Calculated properties

According to HSE, RbOH (P21/m) (ε_biax = +0.75% in the (010) plane) has a theoretical electronic band gap of 4.9 eV.